Computed values

Pmc2₁ MgZnO<sub>2</sub> with an Mo-for-Mg substitution level of 3.12% (6.6×10²⁰ cm⁻³) (ordered alloy, periodic array of neutral dopants, at the undoped r2SCAN lattice, site symmetry 1, no spin-orbit coupling) was studied in LAK on r²SCAN geometries (remark: not checked against measurements; another form is close in energy, and other methods may prefer it), where its band center of the lowest majority-spin Mo d-derived CB state above the valence-band maximum equals 4.03 eV, its onset of the lowest majority-spin Mo d-derived states in the conduction band above the VBM equals 3.99 eV, its top of the lowest spin-majority Mo d-derived band in the CB, measured from the VBM equals 4.10 eV, its occupied fraction of the lowest Mo d-derived majority-spin level inside the conduction band equals 0.0 % and its percentage of the lowest majority-spin Mo d level in the conduction band residing on Mo equals 62 %.